Q: What does r²SCAN give for monoclinic La₂GeRuO₈ (No. 5)?
A: The formation energy is -2.40 eV/atom.

Q: What does r2SCAN+rVV10 give for cubic Tl₃NbSe₄ (No. 217)?
A: The formation energy is -0.68 eV/atom.

Task: estimate the r²SCAN result for cubic Ba₂GaSbO₆ (No. 225).
Answer: formation energy -2.42 eV/atom

Q: What does r²SCAN give for lacunar spinel GeV₄S₈?
A: The formation energy is -1.04 eV/atom.

Q: What does r²SCAN give for orthorhombic Ba₄B₂ON₄ (No. 64)?
A: The formation energy is -1.50 eV/atom.

Task: estimate the r2SCAN+rVV10 result for Tl3Ge2Br7 (I4/mmm).
Answer: formation energy -0.73 eV/atom

Q: What does r²SCAN give for tetragonal Bi₂PdO₄ (No. 130)?
A: The formation energy is -1.10 eV/atom.

Task: estimate the r²SCAN result for monoclinic ordered YAgSe₀.₅S₁.₅ (No. 8).
Answer: formation energy -1.53 eV/atom

Q: What does r²SCAN give for rhombohedral Ba₃Bi₂O₈ (No. 166)?
A: The formation energy is -1.92 eV/atom.

Task: estimate the r²SCAN result for orthorhombic Ba₄InTaO₈ (No. 65).
Answer: formation energy -2.95 eV/atom

Q: What does r²SCAN give for hexagonal BaGdZn₃GaO₇ (No. 186)?
A: The formation energy is -2.38 eV/atom.

Q: What does r²SCAN give for monoclinic Sr₂HfIrO₆ (No. 12)?
A: The formation energy is -2.74 eV/atom.

Q: What does r²SCAN give for monoclinic K₃GdV₂O₈ (No. 11)?
A: The formation energy is -2.79 eV/atom.

Q: What does r2SCAN+rVV10 give for trigonal TeSe₂ (No. 164)?
A: The formation energy is 0.00 eV/atom.

Task: estimate the r²SCAN result for orthorhombic Sr₄RhTaO₈ (No. 65).
Answer: formation energy -2.84 eV/atom

Task: estimate the r²SCAN result for LiBaZr2F11 (I4/m).
Answer: formation energy -4.02 eV/atom